First-principles data

We ran PBEsol ΔSCF on r²SCAN+rVV10 geometries on a Cl atom (in Cl3Si; bonded to Si, and to Rh of the surface; one of 2 alike) of reacted SiCl4 (split into Cl3Si (on Rh) and Cl (on Rh)) on clean Rh(111) surface (coverage 1.01 per nm²) (remark: not checked against measurements; other products may be lower) and found that its Cl 2p3/2 BE shift (after adding the work function of the surface without adsorbates, reference: Cl attached to Si in SiCl4 vapor) is -2.34 eV.

We ran PBEsol ΔSCF on r²SCAN+rVV10 geometries on a Cl atom (bonded to 3 Ru of the surface; one of 2 alike) of the adsorbed product of the step WCl4* → WCl3* + Cl* (earlier: WCl5 dissociates at its bond to Cl) on clean Ru(0001) surface (coverage 0.99 per nm²) (remark: not checked against measurements; the product may have lower forms) and found that its Cl 2p3/2 BE shift (after adding the work function of the surface without adsorbates, reference: Cl attached to H in HCl vapor) is -3.23 eV.

We ran HSE06 ΔSCF on r²SCAN+rVV10 geometries on a Cl atom (bonded to Ta; Cl-Ta 2.32 Å; one of 4 alike) of intact adsorbed TaCl5 on (2×1)-reconstructed Si(100) surface with each dimer atom capped by one H (coverage 0.85 per nm²) (remark: not checked against measurements) and found that its Cl 2p3/2 XPS peak shift on the binding-energy scale (zero at Cl bonded to Ta in gas-phase TaCl5, with its heavy neighbor 2.27 Å away) is -2.43 eV.

We ran r²SCAN ΔSCF on r²SCAN+rVV10 geometries on a Cl atom (in Cl3HTa; bonded to Ta; Cl-Ta 2.25 Å) of the adsorbed product of the step O-TaCl4* + SiH4 → O-TaHCl3* + SiH3Cl (earlier: TaCl5 binds at O-H and loses Cl as HCl) on SiO2(101) (α-cristobalite, single SiOH: 4.9 nm⁻²) (coverage 0.61 per nm²) (remark: not checked against measurements; the product may have lower forms) and found that its Cl 2p3/2 XPS chemical shift from gas-phase TaCl5 (reference averaged over its chemically distinct Cl atoms bonded to Ta) is -0.28 eV, its initial-state part of the Cl 2p3/2 shift (relative to Cl bonded to Ta in gaseous TaCl5, the mean over its unlike such atoms) is 0.19 eV and its final-state (screening) part of the Cl 2p3/2 shift (relative to Cl bonded to Ta in gaseous TaCl5, the mean over its unlike such atoms) is -0.47 eV.

We ran HSE06 ΔSCF on r²SCAN+rVV10 geometries on a Cl atom (bonded to Si; accepting 2 H bonds from O; one of 2 alike) of intact adsorbed SiH2Cl2 on hydroxylated (0001) surface of α-Al2O3 with a bridging OH density of 15.3 nm⁻² (coverage 0.73 per nm²) (remark: not checked against measurements; a bond of the surface opens) and found that its Cl 2p3/2 XPS chemical shift referenced to the Cl atom bonded to Si in the free SiH2Cl2 molecule is -3.68 eV.

When a Cl atom (bonded to 2 Hf of the surface) of reacted BCl3 (split into BCl2 (on Hf and O) and Cl (on Hf)) on bare monoclinic HfO2(001) (coverage 0.95 per nm²) is calculated with PBEsol ΔSCF on r²SCAN+rVV10 geometries (remark: not checked against measurements; the surface is metastable, as it has a lower form; other products may be lower), the Cl 2p3/2 XPS chemical shift referenced to the Cl atom bonded to B in the free BCl3 molecule is -2.63 eV.

We ran HSE06 ΔSCF on r²SCAN+rVV10 geometries on a Cl atom (bonded to Si of the surface) of reacted SiMe3Cl (split into C3H8Si (on N and Si), H (on N) and Cl (on Si)) on bare β-Si3N4 (0001) surface (coverage 0.67 per nm²) (remark: not checked against measurements; the surface is metastable, as it has a lower form; other products may be lower) and found that its ΔBE(Cl 2p3/2) relative to gas-phase (CH3)3SiCl (Cl bonded to Si) is -0.56 eV.

When a Cl atom (bonded to Si; Cl-Si 2.14 Å; one of 2 alike) of intact adsorbed SiHCl3 on non-crystalline InGaZnO4 carrying 6.9 OH per nm² of surface (coverage 0.86 per nm²) is calculated with HSE06 ΔSCF on r²SCAN+rVV10 geometries (remark: not checked against measurements; one small patch, and a learned potential made the glass; the surface is metastable, as it has a lower form; at best metastable, as a reacted form is lower; a bond of the surface opens), the Cl 2p3/2 XPS chemical shift referenced to the Cl atom bonded to Si in the free SiHCl3 molecule is -2.61 eV.

When a Cl atom (in Cl2In; bonded to In, and to Ir of the surface) of reacted InCl3 (split into Cl2In (on Ir) and Cl (on Ir)) on bare Ir(111) (coverage 0.98 per nm²) is calculated with r²SCAN ΔSCF on r²SCAN+rVV10 geometries (remark: not checked against measurements; other products may be lower), the Cl 2p3/2 BE shift (after adding the work function of the surface without adsorbates, reference: Cl attached to In in InCl3 vapor) is -2.67 eV, the Cl 2p3/2 initial-state shift vs. In-bound Cl in InCl3(g), adsorbate-free surface work function added is 0.21 eV and the screening term in ΔEB(Cl 2p3/2) relative to In-bound Cl in InCl3(g), with the adsorbate-free work function φ added to the Fermi-referenced EB is -2.88 eV.

We ran RPBE ΔSCF on r²SCAN+rVV10 geometries on a Cl atom (bonded to Mo; Cl-Mo 2.23 Å; one of 2 alike) of intact adsorbed MoCl5 on Mo(110) surface with a 1/2 ML (2×1) oxygen overlayer in threefold sites (coverage 0.89 per nm²) (remark: not checked against measurements; partly dissociated, with a bond stretched by over 18%; at best metastable, as a reacted form is lower) and found that its Cl 2p3/2 BE shift (after adding the work function of the surface without adsorbates, reference: Cl attached to H in HCl vapor) is -4.15 eV.

We ran PBEsol ΔSCF on r²SCAN+rVV10 geometries on a Cl atom (bonded to Ta; Cl-Ta 2.28 Å; one of 2 alike) of intact adsorbed TaCl5 on clean Si-Co-Si trilayer-terminated CoSi2(111) (coverage 0.91 per nm²) (remark: not checked against measurements; at best metastable, as a reacted form is lower) and found that its Cl 2p3/2 core-electron binding energy (CEBE) shift vs. isolated TaCl5 (Cl attached to Ta, 2.32 Å from the adjacent heavy atom), with the work function of the surface without adsorbate added is -1.85 eV.

We ran PBEsol ΔSCF on r²SCAN+rVV10 geometries on a Cl atom (bonded to W) of intact adsorbed WCl5 on pristine NiAl(110) (coverage 1.08 per nm²) (remark: not checked against measurements; a charge-transfer final state, so the main line may lie higher) and found that its Cl 2p3/2 BE shift (after adding the work function of the surface without adsorbates, reference: Cl attached to H in HCl vapor) is -5.23 eV.

We ran r²SCAN ΔSCF on r²SCAN+rVV10 geometries on a Cl atom (in Cl4Mo; bonded to Mo, and to Cu of the surface; one of 2 alike) of the adsorbed product of the step MoCl5 → MoCl4* + Cl* on clean Cu(111) surface (coverage 1.14 per nm²) (remark: not checked against measurements; the product may have lower forms) and found that its Cl 2p3/2 BE shift (after adding the work function of the surface without adsorbates, reference: Cl attached to H in HCl vapor) is -4.23 eV, its Cl 2p3/2 initial-state shift vs. H-bound Cl in HCl(g), adsorbate-free surface work function added is -0.09 eV and its screening term in ΔEB(Cl 2p3/2) relative to H-bound Cl in HCl(g), with the adsorbate-free work function φ added to the Fermi-referenced EB is -4.14 eV.

We ran RPBE ΔSCF on r²SCAN+rVV10 geometries on a Cl atom (in Cl2P; bonded to P) of reacted PCl3 (split into Cl2P (on Ni and Si) and Cl (on Si)) on pristine (010) facet of Pnma NiSi (smallest lattice constant b) (coverage 0.89 per nm²) (remark: not checked against measurements; the thin slab distorts; the surface is metastable, as it has a lower form; other products may be lower) and found that its Cl 2p3/2 BE shift (after adding the work function of the surface without adsorbates, reference: Cl attached to P in PCl3 vapor) is -2.75 eV.

When a Cl atom (in Cl4Ta; bonded to Ta) of reacted TaCl5 (split into Cl4Ta (on Si and Ti) and Cl (on Ti)) on bare C54-TiSi2(001) (coverage 0.64 per nm²) is calculated with RPBE ΔSCF on r²SCAN+rVV10 geometries (remark: not checked against measurements; the thin slab distorts; the surface is metastable, as it has a lower form; other products may be lower), the ΔEB(Cl 2p3/2) vs. the mean for inequivalent Ta-bound Cl in TaCl5(g) after adding the work function Φ of the adsorbate-free surface is -3.40 eV.

When a Cl atom (bonded to Nb, and to Ru of the surface; one of 4 alike) of intact adsorbed NbCl5 on pristine RuAl(110) (coverage 1.00 per nm²) is calculated with RPBE ΔSCF on r²SCAN+rVV10 geometries (remark: not checked against measurements; at best metastable, as a reacted form is lower), the Cl 2p3/2 core-electron binding energy (CEBE) shift vs. isolated NbCl5 (Cl attached to Nb, 2.27 Å from the adjacent heavy atom), with the work function of the surface without adsorbate added is -2.80 eV.